Computed values

Compound	Space group	Case	Functional	Remark	Defect formation enthalpy ΔHf [eV]
fcc iridium	Fm3̄m, #225	neutral native iridium interstitial, 27-atom host supercell, chemical potentials taken from the elemental phases	PBEsol	doubtful	11.80
CoAl (cobalt aluminide)	C2/m, #12	neutral antisite aluminum on the cobalt sublattice, Al-rich environment, 36 atoms per supercell	PBEsol	-	-0.30